trigonal ordered WS$_{0.5}$Se$_{1.5}$ (P3m1, no. 156), neutral antisite Se on the S sublattice (SeS) (site 2 of 2), 48-atom cell, from the pure elements | vdW-DF2 (remark: doubtful: it includes the strain energy of another functional's geometry) | defect formation enthalpy ΔH$_f$ 0.8 eV
tetragonal AuAlS$_2$(101) surface (P4$_2$/m, no. 84), 12.5 Å film | mTASK | ionization energy 6.5 eV
tetragonal Sr$_{11}$Ca (P4/mmm, no. 123), neutral Sr-site vacancy (VSr) (site 2 of 5), 24-atom cell | r2SCAN | average outward displacement of the defect's nearest neighbors -0.013 angstrom | greatest distance moved by any host atom 0.036 angstrom
LaRhNiP2 (Cmme), Co substituting for Ni, 1 in 6 | r2SCAN | electronic density of states near the Fermi level (within about 0.4 eV) 0.448 states/eV per atom
monoclinic Ta$_5$NbW$_3$Ru$_3$ (Pm, no. 6), neutral antisite Ta on the Ru sublattice (TaRu) (site 3 of 3), 24-atom cell, from the pure elements | HSE06 (remark: doubtful: it includes the strain energy of another functional's geometry) | defect formation enthalpy ΔH$_f$ 1.5 eV
monoclinic W$_3$GaAl$_3$Ge$_2$(001) surface (C2, no. 5), 6.7 Å film | PET-OMat-S (machine-learned potential) | γ$_{surf}$ 1.8 J/m2
Mg3IrZn8 (P3m1), neutral Zn-on-Mg antisite (next to 1 Ir, 3 Mg and 12 Zn), 36-atom cell, from the pure elements | PET-OMat-S (machine-learned potential) | defect formation enthalpy ΔH$_f$ 0.8 eV
hexagonal ScAuIn(10$\bar{1}$0) surface (P6$_3$/mmc, no. 194), 4.1 Å film | PET-MAD-S 1.6 (machine-learned potential) | γ$_{surf}$ 1.4 J/m2
orthorhombic RbBa$_2$TaO$_5$(100) surface (Immm, no. 71), 4.0 Å film | HSE06 | ionization energy 4.4 eV
MgPbSnSe3 (P3m1), (11-20) surface, 4.1 Å film | LDA (remark: doubtful: it includes the strain energy of another functional's geometry) | γ$_{surf}$ 0.3 J/m2
Pd3NiSe8 (C2/m), Cl substituting for Se (site 2 of 3), 1 in 24 | LDA (remark: doubtful: it includes the strain energy of another functional's geometry) | substitutional energy -0.3 eV
cubic CoV (Pm$\bar{3}$m, no. 221) | PBEsol | electronic density of states near the Fermi level (within about 0.2 eV) 1.076 states/eV per atom | mean Fermi velocity ⟨v$_F$⟩ 2.614 10⁵ m/s | spin polarization near E$_F$ 67.80 % | largest single-site spin moment (m$_{max}$) 1.217 μB
hexagonal MgYbGa$_4$ (P$\bar{6}$m2, no. 187), Ca replacing Yb (CaYb), 1 in 6 | r2SCAN-L (remark: doubtful) | electronic density of states near the Fermi level (within about 0.4 eV) 0.188 states/eV per atom
Sc8P3S4 (C2/m), neutral P vacancy (site 2 of 2), 30-atom cell, from the pure elements | r2SCAN | defect formation enthalpy ΔH$_f$ 3.8 eV
monoclinic BaAs$_3$(100) surface (P2$_1$/c, no. 14), 12.9 Å film | HSE06 | calculated band gap 1.7 eV
rhombohedral Ti$_7$Ni$_6$(10$\bar{1}$1) surface (R$\bar{3}$m, no. 166), 12.3 Å film | HISS (remark: doubtful: it includes the strain energy of another functional's geometry) | γ$_{surf}$ 2.3 J/m2
RhPdAs, slab model of the (100) surface, about 8 Å thick (on the ordered crystal's own axes) | PBEsol | electronic density of states near the Fermi level (within about 0.2 eV) 0.534 states/eV per atom
orthorhombic LaPd$_4$Ga (Cmmm, no. 65) | r2SCAN-L | electronic density of states near the Fermi level (within about 0.4 eV) 0.357 states/eV per atom
tetragonal K$_5$HBr$_4$(100) surface (I4/mmm, no. 139), 9.2 Å film | r2SCAN | ionization energy 4.6 eV
orthorhombic ordered BaLaSb$_{0.75}$As$_{0.25}$ (Amm2, no. 38) | HSEsol | volume per atom 36 Å3/atom
cubic ordered ZnS$_{0.25}$Se$_{0.75}$ (P$\bar{4}$3m, no. 215), neutral Zn self-interstitial (Zn$_\text{i}$), 32-atom cell, from the pure elements | PBEsol | defect formation enthalpy ΔH$_f$ 3.0 eV
tetragonal BaZn$_2$Si$_2$ (I4/mmm, no. 139) | r2SCAN+SOC | volume per atom 20 Å3/atom
tetragonal NbFe$_2$Pd (P4/mmm, no. 123), neutral antisite Nb on the Pd sublattice (NbPd), 32-atom cell | BEEF-vdW | electronic density of states near the Fermi level (within about 0.4 eV) 0.910 states/eV per atom | spin polarization near E$_F$ -55.08 % | net spin magnetic moment per cell 23.17 μB | largest single-site spin moment (m$_{max}$) 1.894 μB
tetragonal ordered In$_{0.5}$Ga$_{0.5}$Bi(110) surface (I$\bar{4}$2d, no. 122), 4.6 Å film | HSE06 | ionization energy 4.7 eV
Co2Pt (I4/mmm), (110) surface, 5.6 Å film | PBEsol | electronic density of states near the Fermi level (within about 0.2 eV) 1.256 states/eV per atom | spin polarization near E$_F$ -58.79 % | largest single-site spin moment (m$_{max}$) 1.971 μB
trigonal BaGaGeH(11$\bar{2}$0) surface (P3m1, no. 156), 6.5 Å film | LDA | ionization energy 3.6 eV
orthorhombic Ti$_5$VGa$_6$ (Immm, no. 71), neutral antisite Ga on the Ti sublattice (Ga$_\text{Ti}$) (site 2 of 3), 36-atom cell, from the pure elements | PET-OMAD-S (machine-learned potential) | defect formation enthalpy ΔH$_f$ 0.7 eV
tetragonal BaZnSe$_2$ (P4$_2$/m, no. 84) | PBEsol | harmonic average of the effective mass of holes over crystal directions 0.638 mₑ | G$_H$ 12.88 GPa | Young's modulus (Voigt–Reuss–Hill average) 33.26 GPa | C$_{11}$ 39.61 GPa | C$_{12}$ 12.86 GPa
half-Heusler LiMgAs | r2SCAN | volume per atom 20 Å3/atom
tetragonal Sc$_2$AgSi$_2$ (P4/mbm, no. 127), neutral Xe interstitial (Xe$_\text{i}$), 30-atom cell, from the pure elements | PBEsol | defect formation enthalpy ΔH$_f$ 6.0 eV
TlInB2O6 (R-3) | PBEsol | effective mass of electrons 0.44 mₑ
HfTiNbSn, slab model of the (110) surface, about 12 Å thick, with Pb for the outermost Sn | HSE12+SOC | calculated band gap 0.0 eV